Calculated properties

[TPSS] hexagonal Y₄AsPSe₃ in P-6m2 (remark: doubtful: the cell and its end members may not have kept one structure): energy relative to the composition-weighted average of Y₄As₂Se₃ and Y₄P₂Se₃ in their P-6m2 forms = -7.165 meV/atom